* complex of Mg-for-Al and Hf-for-Al substitutions at a (10-10)-plane 180° domain wall in the wurtzite phase of AlN, IDB* (zigzag) domain wall, defect charge 0, positions (0.333, 0.667, 0) and (-0.333, 0.333, -0.5) in units of the non-polar parent lattice vectors, 93 Å² of wall per defect: r2SCAN+rVV10 smallest Hf bond length, lower-energy domain 2.01 Å, Bader charge on Hf in the energetically favored domain 2.33 e
* 180° domain wall on (100) in ferroelectric orthorhombic Pca2_1 Hf0.5Zr0.5O2 with Hf substituted for Zr at the wall, with the tetragonal pattern reversed and the polar layers in register, cations ordered in planes that alternate along c, charge 0, defect at (0.5, 0, 0.5) of the non-polar parent's cell, one defect per 51 Å² of wall: r2SCAN+rVV10 shortest Hf bond length at the most stable site at the domain wall 2.03 Å, Bader charge on Hf at the lowest-energy domain-wall site 2.74 e, smallest Hf bond length, lower-energy domain 2.03 Å, Bader charge on Hf in the energetically favored domain 2.73 e